{"formula": "SnGeSi₄", "sg": "Pm, No. 6", "xc": "DFT (r2SCAN)", "lattice parameter a [Å]": 6.928, "b lattice parameter [Å]": 4.001, "unit-cell parameter c [Å]": 9.857}
{"formula": "NpIr2Si2", "sg": "P4/nmm", "case": "Zn substituting for Si (5-fold site), 25% Zn", "xc": "DFT (PBEsol)", "remark": "not the ground state", "lattice parameter a [Å]": 4.124, "unit-cell parameter c [Å]": 9.786, "avg. dopant–NN distance (5 neighbors) [Å]": 2.494, "relative variation of the volume per atom [%]": 1.843}
{"formula": "BaAuZn₂Ge", "sg": "I4mm, No. 107", "case": "substitutional Cd on the Au site (CdAu), site fraction 1/5", "xc": "DFT (r2SCAN)", "lattice parameter a [Å]": 4.448, "unit-cell parameter c [Å]": 11.26, "avg. dopant–NN distance (5 neighbors) [Å]": 2.768, "relative variation of the volume per atom [%]": 1.185}
{"formula": "BaHfAs2O8", "sg": "C2/m", "case": "N substituting for O (site 2 of 3), 1 in 24", "xc": "DFT (r2SCAN)", "lattice parameter a [Å]": 8.681, "b lattice parameter [Å]": 5.571, "unit-cell parameter c [Å]": 7.956, "mean separation between the doped site and its nearest neighbour (NN) [Å]": 1.768, "relative variation of the volume per atom [%]": 1.078}
{"formula": "CoNi3Al4", "sg": "P4/mmm", "xc": "DFT (r2SCAN)", "lattice parameter a [Å]": 5.692, "unit-cell parameter c [Å]": 2.891}
{"formula": "β-ZnP₂", "case": "substitutional Pd on the P site (PdP) (site 4 of 4), doped with 6.25% palladium", "xc": "DFT (r2SCAN)", "lattice parameter a [Å]": 8.796, "b lattice parameter [Å]": 7.275, "unit-cell parameter c [Å]": 7.619, "avg. dopant–NN distance (4 neighbors) [Å]": 2.423, "relative variation of the volume per atom [%]": 1.029}
{"formula": "Ra2AuO3", "sg": "Immm", "xc": "DFT (r2SCAN)", "lattice parameter a [Å]": 3.899, "b lattice parameter [Å]": 4.511, "unit-cell parameter c [Å]": 13.55, "ρ [g cm⁻³]": 9.712, "nearest-neighbor distance averaged over all atoms [Å]": 2.326, "minimum distance between any two atoms [Å]": 2.078}
{"formula": "gamma′-Fe₃PtN", "lab value": "a = 3.857 Å (perovskite-like, M on 1a corner site)", "xc": "DFT (PBEsol)", "lattice parameter a [Å]": 3.797}
{"formula": "Cu2ZnSiSe4", "sg": "Pmn21", "case": "Ni substituting for Si, 1 in 4", "xc": "DFT (r2SCAN)", "lattice parameter a [Å]": 7.733, "b lattice parameter [Å]": 6.754, "unit-cell parameter c [Å]": 6.453, "avg. dopant–NN distance (4 neighbors) [Å]": 2.325, "relative variation of the volume per atom [%]": -0.289}
{"formula": "CdI2-type SiS2", "sg": "P-3m1", "lab value": "SiS2 (orthorhombic, Ibam): density 2.02 g/cm³", "xc": "HSE06+D3", "lattice parameter a [Å]": 3.258, "unit-cell parameter c [Å]": 5.969, "ρ [g cm⁻³]": 2.791, "nearest-neighbor distance averaged over all atoms [Å]": 2.288, "mean spacing of neighbouring layers [Å]": 5.969}
{"formula": "BaNb₄O₆", "sg": "Cmmm, No. 65", "case": "substitutional Ta on the Nb site (TaNb) (5-fold site), site fraction 1/12", "xc": "DFT (r2SCAN)", "lattice parameter a [Å]": 5.924, "b lattice parameter [Å]": 5.926, "unit-cell parameter c [Å]": 8.218, "avg. dopant–NN distance (5 neighbors) [Å]": 2.069, "relative variation of the volume per atom [%]": -0.091}
{"formula": "Hf₃AlN", "sg": "Cmcm, No. 63", "xc": "DFT (r2SCAN)", "lattice parameter a [Å]": 3.307, "b lattice parameter [Å]": 11.35, "unit-cell parameter c [Å]": 8.858}
{"formula": "LaCoPoO₆", "sg": "P312, No. 149", "xc": "DFT (r2SCAN)", "lattice parameter a [Å]": 5.191, "unit-cell parameter c [Å]": 5.251}
{"formula": "H2CuFe2As2O10", "sg": "P-1", "case": "P substituting for As, 1 in 4", "xc": "DFT (r2SCAN)", "remark": "not the ground state", "lattice parameter a [Å]": 5.108, "b lattice parameter [Å]": 5.263, "unit-cell parameter c [Å]": 7.521, "avg. dopant–NN distance (4 neighbors) [Å]": 1.545, "relative variation of the volume per atom [%]": -1.458}
{"formula": "La₂AgCu₃As₄", "sg": "C222, No. 21", "case": "substitutional Zn on the As site (ZnAs) (site 2 of 3), site fraction 1/12", "xc": "DFT (r2SCAN)", "lattice parameter a [Å]": 6.144, "b lattice parameter [Å]": 6.157, "unit-cell parameter c [Å]": 10.11, "avg. dopant–NN distance (4 neighbors) [Å]": 2.482, "relative variation of the volume per atom [%]": -1.058}
{"formula": "YPtAu2", "sg": "I-4m2", "xc": "DFT (r2SCAN)", "lattice parameter a [Å]": 4.154, "unit-cell parameter c [Å]": 8.667}
{"formula": "Sc₆Al₂N", "sg": "Fm3̄m, No. 225", "xc": "DFT (r2SCAN)", "lattice parameter a [Å]": 8.865}
{"formula": "CoSi", "sg": "P2₁/c, No. 14", "xc": "DFT (r2SCAN)", "lattice parameter a [Å]": 4.317, "b lattice parameter [Å]": 4.336, "unit-cell parameter c [Å]": 5.139}
{"formula": "Pb2OPo", "sg": "P4/nmm", "xc": "hybrid DFT (HSE06)", "lattice parameter a [Å]": 4.792, "unit-cell parameter c [Å]": 9.762, "ρ [g cm⁻³]": 9.473, "nearest-neighbor distance averaged over all atoms [Å]": 2.612, "average distance from Pb to the nearest atom [Å]": 2.399}
{"formula": "Hf₄Co₇Ge₆", "sg": "Im3̄m, No. 229", "case": "substitutional Ni on the Co site (NiCo) (6-fold site), doped with 7.14% nickel", "xc": "DFT (r2SCAN)", "lattice parameter a [Å]": 7.791, "avg. dopant–NN distance (6 neighbors) [Å]": 2.500, "relative variation of the volume per atom [%]": 0.438}
{"formula": "BaCO3", "sg": "Imm2", "case": "S substituting for O (4-fold site), 1 in 18", "xc": "DFT (r2SCAN)", "lattice parameter a [Å]": 4.158, "b lattice parameter [Å]": 7.364, "unit-cell parameter c [Å]": 5.443, "mean separation between the doped site and its nearest neighbour (NN) [Å]": 1.741, "relative variation of the volume per atom [%]": 3.670}
{"formula": "MgZrRuRh", "sg": "F4̄3m, No. 216", "xc": "DFT (r2SCAN)", "lattice parameter a [Å]": 6.357, "ρ [g cm⁻³]": 8.261, "nearest-neighbor distance averaged over all atoms [Å]": 2.753, "minimum distance between any two atoms [Å]": 2.753}
{"formula": "MoNiP", "sg": "Pnma, No. 62", "case": "substitutional Cr on the Mo site (CrMo), site fraction 1/8", "xc": "DFT (PBEsol)", "lattice parameter a [Å]": 5.745, "b lattice parameter [Å]": 3.615, "unit-cell parameter c [Å]": 6.884, "avg. dopant–NN distance (15 neighbors) [Å]": 2.731, "relative variation of the volume per atom [%]": -0.705}
{"formula": "Ca2YAu3", "sg": "C2/m", "case": "La substituting for Y, 1 in 4", "xc": "DFT (r2SCAN)", "lattice parameter a [Å]": 5.094, "b lattice parameter [Å]": 15.42, "unit-cell parameter c [Å]": 3.610, "avg. dopant–NN distance (8 neighbors) [Å]": 3.157, "relative variation of the volume per atom [%]": 1.524}